(0001) face of low quartz (α-SiO2), terminated by geminal silanols at 9.7 per nm², Cl atom (bonded to Ta; Cl-Ta 2.31 Å; one of 4 alike) of intact adsorbed TaCl5, θ = 0.70 nm⁻² / r2SCAN ΔSCF on r2SCAN+rVV10 geometries (remark: not checked against measurements) / Cl 2p3/2 core-electron binding energy shift (ΔCEBE) from Cl attached to Ta by a bond of 2.27 Å in gaseous TaCl5: -1.50 eV / initial-state part of the Cl 2p3/2 shift (relative to Cl bonded to Ta in gaseous TaCl5, 2.27 Å from its heavy neighbour): -0.75 eV / final-state (screening) part of the Cl 2p3/2 shift (relative to Cl bonded to Ta in gaseous TaCl5, 2.27 Å from its heavy neighbour): -0.75 eV
amorphous 4:1:1 indium-gallium-zinc oxide, O atom (bonded to 3 In; 3.45 Å from the defect) at an O vacancy holding one H (charge +1; as H on metal; the missing O was bonded to 3 In and 1 Ga; nearest metals In at 2.2 Å, In at 2.3 Å, Zn at 2.8 Å, In at 2.8 Å and Ga at 3.3 Å) / r2SCAN (remark: such values missed their lab check; a learned potential made the glass) / NQCC C_Q for ¹⁷O: 3.46 MHz / asymmetry ηQ of the quadrupole coupling tensor: 0.53
first transition state in the aqueous cleavage of the Si-Si bond of SiH(GeH3)(SiH3)-SiH3 (a cluster model of SiGe) by HF2⁻, 3 further explicit waters, etchant at 1 mol/L, associative path; at this point: Si-F forms / B3LYP-D4/C-PCM / Si–Si_LG distance (LG: leaving group): 2.338 angstrom / imaginary frequency (absolute value): 41 cm⁻¹ / forming Si–F bond distance: 2.042 angstrom / angle between the forming bond and the leaving-group bond: 89 degrees
cubic GaP, As_{Ga} defect / G₀W₀@r2SCAN + r2SCAN relaxation energies (remark: not converged with the cell's size; not checked against measurements) / (2+/+) CTL above the VBM: 0.74 eV / (+/0) CTL above the VBM: 1.19 eV / acceptor ionization energy (0/-): 2.28 eV
x = 1.75 composition of a-SiOₓ modeled by Si40O70, reaction Si-O + NH3 → Si-NH2 + H-O of one molecule with one Si-O bond, a single typical 1.61 Å bond between the attacked Si (bound to 4 O) and the leaving O (bound to 2 Si, bond angle 142°) / PBE0-D3(BJ) on r2SCAN+rVV10 geometries (remark: barely checked against measurements; the glass is a bond-switching model; other bonds change too; probably about 0.2 eV too low, to judge by coupled cluster on molecules; includes the molecule's move from another atom, where it may react more easily) / ETS − E(lowest state of the molecule beside the bond): 2.13 eV
hexagonal GaN, Ir_{Ga} defect, total magnetization (μB): 1 for q = +1, 2 for q = 0 / HISS (remark: such values missed their lab check) / classical (Franck-Condon) emission energy for radiative electron capture at charge +1: 1.24 eV / vertical photoionization energy for electron emission from charge state 0: 2.60 eV / photon energy of vertical emission on hole capture at charge 0, if radiative: 1.46 eV / Franck-Condon photoionization energy for hole release from charge +1: 2.82 eV
cleavage of the Ge–O bond by HF in water for the GeF3-OGe(OH)3 cluster model of GeO2, 3 additional explicit water molecules, 1 M etchant, associative mechanism / LC-ωPBE-D3(BJ)/SMD//B3LYP-D4 (remark: this method missed its lab check) / Gibbs energy at 25 °C of the fifth transition state, in which the germanium–oxygen bond breaks, measured from the separate reactants: -13.9 kJ/mol / relative Gibbs energy of the post-reaction complex (25 °C, separated reactants as zero): -52.4 kJ/mol
gas-phase reaction SiMe2(OMe)2 + HF → SiMeF(OMe)2 + CH4 / PBE0-D3(BJ) / reaction enthalpy ΔHr at T = 298 K: -148.0 kJ/mol / ΔrS(298 K, 1 bar): 2 J/(mol K)